Simulation summary

Formula & Symmetry & Case & Functional & Remark & Result \\
\hline
a-HfO2, surface OH number density = 6.7 per nm² & - & etch step *Hf + *OH + HF(g) + HF(g) → *Hf-F + HF(g) + H2O(g) (HF turning OH into H2O, with a second HF as the proton's relay), surface unit cell of 1.19 nm² & r2SCAN+rVV10 & not checked against measurements; one patch of a glass that a learned potential made & coadsorption energy of the two molecules before reaction (negative = bound) -1.54 eV; reaction energy at infinite separation of both reactants and products 0.49 eV; ΔE (separated reactants → separated products, best site) -0.75 eV; energy of the adsorbed product state with respect to the separated reactants -1.57 eV \\
Si2N2O & Cmc21 & B on Si's site next to C on N's site, charge -1, spin 1/2, about C1 symmetry, nucleus: B with 1 O at 1.49 Å, 2 N at 1.60 Å and 1 C at 1.63 Å, part of the defect, 1.63 Å from the atom with the most spin & DD-PBE0 on HSE06 geometries & - & isotropic ¹¹B hyperfine coupling constant -23.8 MHz; axial part b of the boron-11 hyperfine tensor (where A∥ = a + 2b) 1.50 MHz; ¹¹B quadrupolar coupling constant C_Q -1.00 MHz; integrated spin magnetization in the atom's Voronoi volume -0.003 electrons \\
IrSi & Pnma & free-standing 3.14 nm thick (001) film, 40 atomic layers, both faces Si-terminated and cut 0.89 Å above the next Ir layer & PBEsol on rescaled r2SCAN geometries & not checked against measurements & energy per atom relative to the bulk crystal at 0 K 0.139 eV atom⁻¹; energy relative to bulk, normalised to the nominal surface area (T = 0 K) 2.48 J/m2 \\
NiSi2 & Fm-3m & Bi on Ni's site & optB86b-vdW on r2SCAN geometries & not checked against measurements & heat of solution of bismuth (references: bulk Bi and bulk Ni) 6.65 eV \\
Sn–O bond cleavage in the Sn(OH)3–OIn(OH)2(H2O) cluster (model of oxides of In, Ga, Zn or Sn such as IGZO or ITO) by aqueous HF2⁻ & - & 3 additional explicit waters, etchant concentration 1 mol/L, via initial coordination of the entering group to the metal & ωB97M-V/SMD//B3LYP-D4 & this method missed its lab check; includes the metal's uptake of water; the metal may hold too few waters; forms with a further bridge, which can be much lower, were left out & ΔE‡_el (separated reactants → TS1, Sn-F bond formation) -154.0 kJ/mol; second-transition-state electronic energy ΔE measured from the isolated reactants (Sn–F bond making) -171.9 kJ/mol \\
tetragonal rutile tin dioxide & - & complex of an Al-on-Sn substitution and a Ga-on-Sn substitution, energetically preferred configuration in each charge state & DFT-HSE06 & the pair may not be bound; the supercell may bias an open shell's anisotropy; not checked against measurements & thermodynamic transition level ε(-1/-2) relative to the valence band maximum at a hydrostatic volumetric strain of -1.5% 1.515 eV; thermodynamic transition level ε(-1/-2) relative to the valence band maximum at a hydrostatic volumetric strain of +1.5% 1.506 eV; thermodynamic transition level ε(-1/-2) relative to the valence band maximum under -2% biaxial strain in the (001) plane 1.524 eV; thermodynamic transition level ε(-1/-2) relative to the valence band maximum under +2% biaxial strain in the (001) plane 1.489 eV; ε(-1/-2) − E_VBM under [100] uniaxial stress at -1% strain 1.516 eV; ε(-1/-2) − E_VBM under [100] uniaxial stress at +1% strain 1.512 eV \\
reaction TiCpCl3* + H* → TiCl3* + CpH* on Al-terminated Al3Ti(110) precovered with 17.1 H per nm² & - & 1.4 nm² surface supercell & harmonic transition-state theory on rev-vdW-DF2 & this method missed its lab check on clean surfaces' barriers; the layer rearranges into a higher form than its reference, and a lower one may exist; the barrier may be too high, as the path starts above the reactants' lowest state; the search may have missed a lower arrangement of the layer; a lower path, on which other bonds change too, may exist; the path may rise further; only an estimate, as no saddle converged; may be too fast, as any rise to the separated fragments isn't counted & base-10 logarithm of the per-site forward rate constant in s⁻¹ at 200 °C and unit coverages -22.3; base-10 logarithm of the per-site forward rate constant in s⁻¹ at 300 °C and unit coverages -16.0; base-10 logarithm of the per-site forward rate constant in s⁻¹ at 400 °C and unit coverages -11.5 \\
reaction N2H4* → 2 NH2* on Rh(111) precovered with 2.5 Me-amd per nm² & - & 1.57 nm² cell, Me-amd: N,N'-dimethylacetamidinate & r2SCAN+rVV10//rev-vdW-DF2 & not checked against measurements; the slab's lower magnetic state isn't used & reaction energy with each species adsorbed separately -1.44 eV \\